rhombohedral In3ScS6 (R3)
functional: DFT-r2SCAN
maximum TSM electromechanical coupling k²: 0.3 %
highest transverse thin-film piezoelectric coefficient e_31,f: 0.22 C/m2
largest piezoelectric energy harvesting (PEH) figure of merit: 0.3 GPa

rhombohedral InBiSe2 (R3m)
functional: r2SCAN+rVV10 and r2SCAN
maximum TSM electromechanical coupling k²: 12.9 %
highest transverse thin-film piezoelectric coefficient e_31,f: 0.76 C/m2
largest piezoelectric energy harvesting (PEH) figure of merit: 0.9 GPa

orthorhombic ordered In0.5Al0.5N (Pmc2_1)
functional: DFT-r2SCAN
maximum TSM electromechanical coupling k²: 5.6 %
highest transverse thin-film piezoelectric coefficient e_31,f: 0.99 C/m2
largest piezoelectric energy harvesting (PEH) figure of merit: 9.7 GPa

trigonal scandium tellurate (P321)
functional: DFT-r2SCAN
maximum TSM electromechanical coupling k²: 0.3 %
highest transverse thin-film piezoelectric coefficient e_31,f: 0.24 C/m2
largest piezoelectric energy harvesting (PEH) figure of merit: 0.4 GPa

trigonal AuMgLaP2 (P3m1)
functional: DFT-r2SCAN
maximum TSM electromechanical coupling k²: 3.7 %
highest transverse thin-film piezoelectric coefficient e_31,f: 0.88 C/m2
largest piezoelectric energy harvesting (PEH) figure of merit: 3.8 GPa

Sr6Y2Al4O15 (C2)
functional: DFT-r2SCAN
maximum TSM electromechanical coupling k²: 1.8 %
highest transverse thin-film piezoelectric coefficient e_31,f: 0.40 C/m2
largest piezoelectric energy harvesting (PEH) figure of merit: 1.0 GPa

monoclinic ordered Cd0.5Zn0.5Te (Cm)
functional: r2SCAN+rVV10 and r2SCAN
maximum TSM electromechanical coupling k²: 0.1 %
highest transverse thin-film piezoelectric coefficient e_31,f: 0.05 C/m2
largest piezoelectric energy harvesting (PEH) figure of merit: 0 GPa

hexagonal LiZnSb (P63mc)
functional: DFT-r2SCAN
maximum TSM electromechanical coupling k²: 0.9 %
highest transverse thin-film piezoelectric coefficient e_31,f: 0.44 C/m2
largest piezoelectric energy harvesting (PEH) figure of merit: 0.71 GPa

monoclinic Al2GaP3 (Cc)
functional: DFT-r2SCAN
maximum TSM electromechanical coupling k²: 0.0 %
highest transverse thin-film piezoelectric coefficient e_31,f: 0.05 C/m2
largest piezoelectric energy harvesting (PEH) figure of merit: 0 GPa

CaSO4 (P6422)
functional: DFT-r2SCAN
maximum TSM electromechanical coupling k²: 0.0 %
highest transverse thin-film piezoelectric coefficient e_31,f: 0.03 C/m2
largest piezoelectric energy harvesting (PEH) figure of merit: 0.02 GPa

hexagonal Yb4OCl6 (P6_3mc)
functional: DFT-r2SCAN
maximum TSM electromechanical coupling k²: 0.2 %
highest transverse thin-film piezoelectric coefficient e_31,f: 0.08 C/m2
largest piezoelectric energy harvesting (PEH) figure of merit: 0.08 GPa

monoclinic TiGa2O5 (P2_1)
functional: DFT-r2SCAN
maximum TSM electromechanical coupling k²: 0.8 %
highest transverse thin-film piezoelectric coefficient e_31,f: 0.72 C/m2
largest piezoelectric energy harvesting (PEH) figure of merit: 2.6 GPa